Computed values

compound	case	functional	m_h* (harmonic average over directions) [m_e]	total energy per atom referenced to zero strain [meV per atom]	mean biaxial stress (tension positive) [GPa]
pyrite-type GeN2	-1% biaxial strain in the (001) plane	PBEsol	0.504	3.448	-6.243